{"formula": "Ti6Al2P", "sg": "P-62m", "xc": "DFT-PBEsol", "D(E) averaged from about 0.2 eV below to about 0.2 eV above EF [states/eV per atom]": 0.838}